Computed values

[r2SCAN+rVV10] Ba2GaAsO [P21/m]: average on-site harmonic force constant for barium = 75 N/m, average on-site harmonic force constant for gallium = 123 N/m, average on-site harmonic force constant for arsenic = 65 N/m, average on-site harmonic force constant for oxygen = 113 N/m
[r2SCAN meta-GGA] Zr6C3N2 [#12]: average on-site harmonic force constant for zirconium = 254 N/m, average on-site harmonic force constant for carbon = 217 N/m, average on-site harmonic force constant for nitrogen = 172 N/m
[r2SCAN+rVV10] C6H8N2 [P21/c]: average on-site harmonic force constant for carbon = 802 N/m, average on-site harmonic force constant for hydrogen = 225 N/m, average on-site harmonic force constant for nitrogen = 594 N/m
[r2SCAN meta-GGA] Y4Fe3B6 [#12]: average on-site harmonic force constant for yttrium = 153 N/m, average on-site harmonic force constant for iron = 147 N/m, average on-site harmonic force constant for boron = 249 N/m
[r2SCAN+U] MgMo2O5 [#63]: average on-site harmonic force constant for magnesium = 147 N/m, average on-site harmonic force constant for molybdenum = 469 N/m, average on-site harmonic force constant for oxygen = 220 N/m
[r2SCAN meta-GGA] Y3AgGeS7 [P63]: average on-site harmonic force constant for silver = 107 N/m, average on-site harmonic force constant for yttrium = 101 N/m, average on-site harmonic force constant for germanium = 268 N/m, average on-site harmonic force constant for sulfur = 126 N/m
[r2SCAN meta-GGA] Bi(SO4)F [#12]: average on-site harmonic force constant for bismuth = 184 N/m, average on-site harmonic force constant for sulfur = 1198 N/m, average on-site harmonic force constant for oxygen = 341 N/m, average on-site harmonic force constant for fluorine = 94 N/m
[r2SCAN meta-GGA] beta-sodium metagallate: average on-site harmonic force constant for sodium = 66 N/m, average on-site harmonic force constant for gallium = 378 N/m, average on-site harmonic force constant for oxygen = 232 N/m